1. Zr2AgZn6 (P6/mmm), (11-20)-oriented surface, 7.6 Å film: vdW-DF3-opt2 work function 4.69 eV
2. Ti4InN2Se (Amm2): HSE06 calculated band gap 0.00 eV
3. Fr2SnI4, (100)-oriented film, about 12 Å thick (on the ordered crystal's own axes), with Br for the outermost I: HSE06 EA 2.90 eV
4. Ti2NbGe2 (P4/mbm), (100)-oriented surface, 10.2 Å film: r2SCAN+D3(BJ) calculated band gap 0.00 eV
5. Mg2Au9Zn (P4/mmm), neutral interstitial B atom, 24-atom cell, from the pure elements: rev-vdW-DF2 (remark: doubtful: it includes the strain energy of another functional's geometry) defect formation energy 1.96 eV
6. epsilon-FeSi (P213), Sc-for-Fe substitution, 1 in 32: SevenNet-l3i5+D3(BJ) (machine-learned potential) substitution energy E_sub 0.80 eV
7. Pt3Ag (R-3m): r2SCAN a-axis lattice constant 5.612 Å, cell length c 6.887 Å, crystal density 18.38 g/cc, avg. NN distance r_NN 2.806 Å, average distance d_avg from Ag to the 12 nearest atoms 2.808 Å
8. Lu2Cu2In (P4/mbm): PET-OMat-S (machine-learned potential) formation energy from the elements -0.41 eV per atom
9. Cs3RbGd4Se8 (R-3m): r2SCAN hole eff. mass (directional harmonic avg.) 0.446 m0, polycrystalline shear modulus in the Voigt-Reuss-Hill approximation 22.35 GPa, Young's modulus (Voigt–Reuss–Hill average) 55.87 GPa, elastic tensor component C11 69.34 GPa, elastic tensor component C12 19.42 GPa, elastic tensor component C13 21.89 GPa
10. NaPSe3 (C2/m): HSE06 calculated E_g (direct) 2.443 eV
11. Hf2ZrTaS8 (Cm), Se-for-S substitution (site 6 of 8), 1 in 16: optB88-vdW (remark: doubtful: it includes the strain energy of another functional's geometry) substitution energy E_sub 0.66 eV
12. SrPdCuGe2 (I-4m2): r2SCAN a-axis lattice constant 4.338 Å, cell length c 10.21 Å